Formula; Symmetry; System; Functional; Remark; Result
bare Ir(111); -; ordered monolayer of the alkyne C6H10 (R-C≡CH → RCC* + ½ H2, R = butyl), 4.49 molecules per nm², 2 per cell; r²SCAN+rVV10 on rev-vdW-DF2 geometries; "this kind of calculation missed its lab check; such changes were mostly too negative"; work function shift relative to the uncoated surface -2.28 eV
beta-gallium(III) oxide; C2/m, monoclinic; v_O–Be_Ga center, mean bond lengths 2.00 Å to the 6 O neighbours of the Ga site and 1.87 Å to the 3 Ga neighbours of the O site, net magnetization 1 μB at charge 0 and 0 μB at charge -1, metastable configuration of charge 0; DFT (r2SCAN); "one charge is never the lowest (negative U); this method missed its lab check"; "transition level ε(-1/0) measured from the VBM 1.51 eV; transition level ε(-1/0) measured down from the CBM 1.52 eV"
(001) surface of monoclinic ZrO2, bare and reconstructed; -; recoil ejection of O from the surface, O sitting 1.62 Å below the top atom, 3-fold coordinated to substrate Zr, one run after a 12.44 eV kick straight out along the normal, lateral cell area 1.07 nm², 0 K; r²SCAN molecular dynamics; -; "magnetisation integrated within the O's atomic spheres at t = 40.57 fs 1.07 Bohr magnetons; magnetisation integrated within the O's atomic spheres at t = 50.78 fs 1.21 Bohr magnetons; magnetisation integrated within the O's atomic spheres at t = 62.64 fs 1.29 Bohr magnetons; magnetisation integrated within the O's atomic spheres at t = 78.47 fs 1.33 Bohr magnetons; magnetisation integrated within the O's atomic spheres at t = 96.2 fs 1.34 Bohr magnetons"
clean rutile SnO2(110); -; ordered monolayer of the thiol C7H8S (R-SH → RS* + H*, R = benzyl, H* on a surface anion), areal density 2.33 nm⁻², 1-molecule supercell; optB88-vdW on rev-vdW-DF2 geometries; "not checked against measurements; sensitive to the slab's thickness"; average reaction energy per adsorbate (uncoated surface and gas as reference, negative = favourable) -2.44 eV
ZnO (P63mc) with Mo on 6.25% of the Zn sites (2.6×10²¹ cm⁻³); -; periodic array of neutral dopants, at the undoped r2SCAN lattice, site symmetry m, no spin-orbit coupling; TASK on r²SCAN geometries; "not checked against measurements; another form is close in energy, and other methods may prefer it; dopant states pin the Fermi level, so the carrier count is an estimate"; "average energy of the lowest majority-spin Mo d-like level in the conduction band referenced to the VBM 2.12 eV; lower edge of the lowest majority-spin Mo d band in the conduction band relative to the VBM 1.36 eV; top of the lowest molybdenum d level, majority spin, in the conduction band, above the valence band edge 3.70 eV; occupied fraction of the lowest Mo d-derived majority-spin level inside the conduction band 91 %; share on Mo of the lowest majority-spin Mo d level in the conduction band 69 %"
interstitial O in amorphous Ga-Zn oxide (Ga:Zn = 1:2); -; at a site where it rests at charge 0 as a peroxide ion, with O bonded to Ga at 1.94 Å, Ga at 1.94 Å, and O bonded to Zn at 2.05 Å, Zn at 2.06 Å; HSE06 (relaxed in HSE06); "a learned potential made the glass; not checked against measurements, and a related check on crystals missed; the RPA puts such levels lower in energy; one site in one model; a lower form exists; includes a lasting rearrangement of the glass"; transition level ε(-2/0) measured down from the CBM 1.57 eV
bare amorphous Al2O3; -; one impact of a neutral 35 eV Ar atom, incident along the normal, on a line that passes 0.79 Å from O 0.6 Å below the top and 0.88 Å from Al 1.2 Å below the top, slab at 0 K, depths below the host's highest atom, negative above it; r²SCAN molecular dynamics; "one trajectory, not a mean; a learned potential made the glass"; "projectile depth at 1 fs -2.62 Å; projectile depth at 6 fs -1.97 Å; projectile depth at 11 fs -1.33 Å; projectile depth at 16.1 fs -0.71 Å; projectile depth at 23 fs -0.08 Å; projectile depth at 24.3 fs 0.00 Å"
cubic dysprosium(III) oxide; Ia3̄; Ru incorporated on the Dy sublattice, 8a site, 6-fold coordinated by O, average neighbour distance 2.28 Å, with elemental reservoirs; r²SCAN with HSE06 band edges; "the guest's 4f shell is frozen; not checked against measurements"; "formation energy with the Fermi level at midgap 7.91 eV; equilibrium charge state for a mid-gap Fermi level 1 e"
otherwise H-covered Si(110); -; band of the Si-H stretch of SiH3 bonded to Si (2 modes per cell) at the reacting site after the step Si2H6(g) → Si2H5* + H* (at two bonded surface atoms (bare Si and bare Ge)), 1.3 nm² cell; r²SCAN+rVV10; "not checked against measurements; the product may have lower forms"; IR intensity per cell with the field normal to the surface 71 km/mol
the first intermediate in the aqueous cleavage of the Si-N bond of SiF2-NH in the ring SiF2NH(SiH2NH) (a cluster model of silicon nitride) by HF with H3O⁺; -; "3 further explicit waters, etchant at 1 mol/L, its parts already together, associative path; at this point: adduct"; B3LYP-D4/C-PCM; -; interatomic distance r(Si-N) for the bond to the departing group 1.710 Å
La3Rh4Ge4 (lanthanum rhodium germanide); Immm, orthorhombic; r2SCAN-optimized geometry with lattice parameters a < b < c; HSE06 + Boltzmann transport with a constant mean free path; "the same calculation in r2SCAN missed its lab check; so anisotropic that a polycrystal's value can lie far from the mean"; "apparent carrier conc. n_Hall at 295 K (from magnitude of avg. R_H) 2.03 ×10²² cm⁻³; Hall mobility per nm of mean free path at 295 K 1.28 cm²/(V s)"
adsorbed nickel cluster of 3 atoms on clean TaC(100); -; lowest-energy flat-lying configuration; r²SCAN+rVV10; -; "closest Ni···Ni contact within the cluster 2.35 Å; shortest interatomic distance to C in the surface 1.80 Å; Bader net charge on the supported cluster (positive = electron-deficient) -0.42 e; net Hirshfeld spin moment of the cluster 0.0 Bohr magnetons; E_adh, frozen free-cluster reference (positive = bound) 8.39 eV"
gas-phase silyl-transfer reaction Ta((CH3)3CN)(N(CH3)2)3 + SiHCl3 ⟶ Ta((CH3)3CN)(N(CH3)2)2(SiCl3) + HN(CH3)2; -; -; ωB97M-V on a saddle from the learned potential OrbMol-v2; "not checked against measurements; DFT didn't confirm this saddle"; electronic energy of the transition state for step 2 of 2 on the singlet pathway relative to the separated reactants 38.8 kJ mol⁻¹
(0001) surface of β-Si3N4 bearing 6.0 NH2 and 6.0 NH per square nanometer; -; "band of the Hf-N stretch of NH2 bonded to Hf (the higher in wavenumber of 2 such; one mode per cell) at the reacting site after the step N-HfCl2(NH2)* + NH3 → N-HfCl(NH2)2* + HCl (earlier: HfCl4 binds at N-H and loses Cl as HCl, then NH3 replaces the grafted group's Cl with NH2, releasing HCl), lateral cell size 1.5 nm²"; r²SCAN+rVV10; "the product may have lower forms; less sure, as it couples to atoms that were held"; participation of the named motion in the band 67 %
the reaction ZrCpCl2* → ZrCl2* + (Cp)* on Al-terminated D023-ZrAl3(110); -; -; harmonic transition-state theory on rev-vdW-DF2; "this method missed its lab check on barriers; only an estimate, as no saddle converged"; "decadic logarithm of the forward rate coefficient in s⁻¹ at 200 °C -3.1; decadic logarithm of the forward rate coefficient in s⁻¹ at 300 °C -0.1; decadic logarithm of the forward rate coefficient in s⁻¹ at 400 °C 2.0; log₁₀(k_−1/s⁻¹), reverse step, per site with θ = 1 for each reacting adsorbate, T = 300 °C 5.5"
a-Al2O3 on a-In3GaZn2O8; -; "Al atom (bonded to 5 O at 1.82 to 2.06 Å; 2.3 Å from the defect's centre; 5.5 Å into the amorphous Al2O3 from the other interface) at an O vacancy (charge +2; 4.2 Å into the amorphous Al2O3 from the interface) in a stack"; HSE06 ΔSCF; "atoms' shifts narrowly missed their lab check; one small model of the interface; includes a wider rearrangement of the stack; an unsure alignment; the frozen core made Al's shifts 12% off in test molecules"; ΔE_B(Al 2p) referenced to the average line position inside the a-Al2O3 layer without the defect 0.95 eV
alpha-quartz silica; -; P_Si–Hf_Si center, ground-state configuration in each charge state; DFT (r2SCAN); not checked against measurements; "relaxation volume (charge state +1, electron reservoir at the VBM) 12.3 Å3; relaxation volume in charge state +1 with the Fermi level at the conduction band minimum 27.2 Å3; formation energy shift per percent of tensile biaxial (001) strain, q = +1, at E_F = E_V -45 meV/%; dE_f/dε for uniaxial stress ∥ [100] (ε > 0 in tension, q = +1, E_F = E_VBM, min. over orientations) -57 meV/%; maximum strain derivative of the defect formation energy over orientations, uniaxial tension along [100], charge state +1, Fermi level at the VBM 49 meV/%"
amorphous oxide of In and Ga in the atomic ratio 1:2; -; "O atom (bonded to 1 In and 2 Ga; 3.34 Å from the defect) at an O vacancy holding one H (charge +1; as H on metal; the missing O was bonded to 1 In and 2 Ga; nearest metals Ga at 1.9 Å, In at 2.3 Å, Ga at 2.5 Å, Ga at 2.8 Å and Ga at 3.5 Å)"; DFT (r2SCAN); "not checked against measurements; a learned potential made the glass; without the cell's charged background, about 0.2 eV higher per unit of positive charge; with the core hole its sign may differ"; "initial-state ΔBE(O 1s) vs. the O mean in the defect-free film 0.08 eV; initial-state O 1s core-level binding energy shift relative to the same atom in the defect-free structure 0.32 eV"
MgO bulk; Fm-3m; etch reaction MgO(s) + 2 HCl(g) + 2 NMe3(g) → MgCl2(NMe3)2(g) + H2O(g); RPBE//r²SCAN+rVV10; only r2SCAN+rVV10 has a lab check's verdict; overall reaction energy, normalised to the number of atoms removed -1.05 eV
Co diffusion along the (10-12)[1-210] symmetric tilt grain boundary in hcp Ru; -; -; DFT (r2SCAN); this method missed its lab check; "energy of substitutional Co relative to the lowest-energy Co configuration there 0.00 eV; ΔE(Co_Ru–V_Ru) vs. the lowest-energy Co configuration there 1.43 eV; energy penalty for Co as an interstitial or interstitialcy relative to its most stable state there 3.14 eV"
amorphous InGaZnO4; -; nearest metal to an H on metal at interstitial H (charge -1); r²SCAN ΔSCF; "not checked against measurements; a learned potential made the glass; without the cell's charged background, about 0.2 eV higher per unit of positive charge; some sites include a lasting rearrangement of the glass; most sites probably have a lower form"; "In 3d core-level shift (CLS) averaged over 17 In sites and referenced to the mean In binding energy in the defect-free film -0.05 eV; In 3d BE shift vs. the defect-free film's In mean (lowest of 17 In sites) -0.51 eV; In 3d core-level binding energy shift relative to the In average in the defect-free film (maximum over 17 sites where the atom is In) 0.24 eV; mean core-level binding-energy shift ΔE_B of In 3d (9 sites bonded to 4 O and 1 H, zero at the In average of the defect-free film) 0.03 eV; Zn 2p core-level shift (CLS) averaged over 31 Zn sites and referenced to the mean Zn binding energy in the defect-free film -0.04 eV"
gallium nitride; -; F_i–Ge_Ga center, charge 0, Cs symmetry, local vibrational mode: the 8th highest of 8 found about its light atoms, in a phonon gap; DFT (r2SCAN); further local modes may be missing; "KE(defect F)/KE(mode) 0.47; fraction of the mode's kinetic energy on a Ga atom 1.99 Å from the defect's F atom 0.09; fraction of the mode's kinetic energy on a Ga atom 2.00 Å from the defect's F atom 0.09; fraction of the mode's kinetic energy on a Ge atom 1.95 Å from the defect's F atom 0.09; fractional contribution to the kinetic energy of the mode from one nitrogen atom located 2.28 Å from the defect fluorine 0.02; inclination to the c axis of the motion of the fluorine atom in the defect 16 degrees"
HfO2 on Si(001) with an interfacial SiO2 layer; -; "O atom (bonded to 2 Si at 1.65 to 1.66 Å with an angle of 145°; 1.7 Å from the defect's centre; 0.1 Å into the Si from the Si/SiO2 interface at the channel's upper face) at a Si dangling bond (backed by two Si and one O) (charge 0; spin moment 1 μB; 0.6 Å into the Si from the Si/SiO2 interface at the channel's upper face) in a stack"; r²SCAN ΔSCF on HSE06 geometries; "atoms' shifts narrowly missed their lab check; one small model of the interface; the mean of any spin-split line; includes this model's interface dipole"; O 1s core-level shift (CLS) referenced to the mean binding energy within the a-SiO2 on the channel's upper side in the absence of the defect -1.11 eV
gaseous BH(OH); -; name: hydrido(hydroxo)boron; binary-encounter-Bethe (BEB) theory on Hartree-Fock orbitals with an ωB97M-V threshold; this method missed its lab check; maximum of the total ionization cross section σ_ion(E) for electron collisions 4.08 Å²